Computed values

Formula, Symmetry, System, Functional, Remark, Result
ordered Mg0.2Zn0.8S0.8Se0.2, "R3m, #160", "neutral S vacancy defect (Vac(S)) (site 1 of 4), 30 atoms per supercell", r²SCAN+D4, -, theoretical widest gap near the Fermi level 1.960 eV; theoretical gap between filled and empty levels 1.960 eV
ordered Hf1.5Zr0.5Mo0.5W0.5N3, "R3, #146", "neutral Hf vacancy defect (Vac(Hf)) (site 2 of 3), vs. pure elements, 48 atoms/cell", PET-OMat-S (machine-learned potential), doubtful: the cell's symmetry or starting geometry may have kept it from a lower structure, formation energy 1.25 eV